Computed values

Formula, Space group, experiment, Theory, Result
KHSeO4, P21/c, -, r²SCAN+rVV10, heat of formation -1.2 eV/atom
rhombohedral NaNbO3, R3c, "NaNbO3 (perovskite, Pbcm): band gap 3.3 eV", DFT (PBE), computed electronic band gap 2.9 eV